PBE0-D3(BJ)/SMD//B3LYP-D4 gives the aqueous cleavage of the Ge-Ge bond of GeH(OH)2-GeH3 (a cluster model of germanium) by HF2⁻ with NH4⁺ (3 further explicit waters, etchant at 1 mol/L, its parts already together, associative path) (remark: this method missed its lab check; ωB97M-V's barriers for Ge and SiGe are far above those from measured etch rates) a Gibbs energy barrier at 25 °C (largest rise from the reactants or any minimum reached first) of 131.5 kJ/mol and a log10 of the Eyring rate per bond in s⁻¹ (25 °C, 1 mol/L of preassociated etchant) of -10.2.
optB88-vdW//rev-vdW-DF2 gives the MoCl<sub>5</sub> adsorbate on a tetragonal MoSi<sub>2</sub>(112) slab with Si termination and a pre-existing Cl adlayer of 4.8 atoms nm⁻² (slab area 1.24 × 10⁻¹⁴ cm² per cell) (remark: the same calculation in rev-vdW-DF2 missed its lab check on clean surfaces; the surface itself rearranges; the layer rearranges into a higher form than its reference, and a lower one may exist; it may split as it lands) an adsorption energy (negative if bound) of -1.34 eV.
DD-PBE0 predicts that O-vacancy defect in a-In-Ga-Zn-O of metal composition In:Ga:Zn = 2:1:3 (atomic) (Fermi level at the conduction band minimum (CBM), statistics over 27 possible electron trap sites) (remark: a learned potential made the glass; not checked against measurements) has a share of sites whose stable charge is 0 of 56 % and a share of sites whose stable charge is +2 of 44 %.
LAK on r2SCAN geometries predicts that a Zn atom (neighbours O at 1.95, 1.96 and 1.97 Å; nearest metal Zn at 2.79 Å; 2.14 Å from the defect) at an O vacancy with one H 3.8 Å away (charge 0; as H on metal; the missing O was bonded to 1 In and 2 Zn; the metals nearest to the vacant site are Zn at 1.8 Å, In at 1.9 Å, Zn at 2.1 Å, Zn at 2.5 Å and Zn at 3.2 Å) in low-density amorphous InGaZnO<sub>4</sub> (5.24 g/cm³) (remark: a learned potential made the glass; this form is never the stable one in HSE06) has a net s spin on the atom (in its PAW sphere) of 0.005 electrons, a net p spin on the atom (in its PAW sphere) of 0.016 electrons and a net d spin on the atom (in its PAW sphere) of 0.013 electrons.